First-principles data

amorphous oxide with a metal composition of In:Ga:Zn = 2:3:1, Ga atom (bonded to 4 O; 3.96 Å from the defect) at interstitial H (charge -1; as a hydroxyl; nearest metals Ga at 2.4 Å, Ga at 2.5 Å, In at 2.6 Å, Ga at 2.7 Å and In at 2.9 Å) by HSE06 on r2SCAN geometries (remark: such values missed their lab check; a learned potential made the glass; it may ionize in a larger cell; metals trap two of the electrons, and in HSE06 such forms are almost never as stable as charge +1) -> ⁷¹Ga NMR quadrupolar coupling parameter C_Q 14.3 MHz
indium gallium oxide (amorphous, 1 In per 2 Ga), Ga atom (with a share of the trapped electrons; neighbours O at 1.87, 1.95 and 1.97 Å; nearest metal Ga at 2.42 Å; 1.6 Å from the defect) at an O vacancy (charge 0; the missing O was bonded to 3 Ga; nearest metals Ga at 1.4 Å, Ga at 1.6 Å, Ga at 2.3 Å, In at 3.2 Å and In at 3.7 Å) by HSE06 on r2SCAN geometries (remark: such values missed their lab check; a learned potential made the glass; includes a lasting rearrangement of the glass) -> ⁷¹Ga NMR quadrupolar coupling parameter C_Q -22.3 MHz, EFG asymmetry parameter η 0.83